## InTe3Y (space group Cmc21), (010) facet
r2SCAN+rVV10 results
surface energy per unit area: 0.12 J/m2

## Tl2MoF5 (space group C2/c), (110) surface
r2SCAN+U results
surface energy per unit area: 0.22 J/m2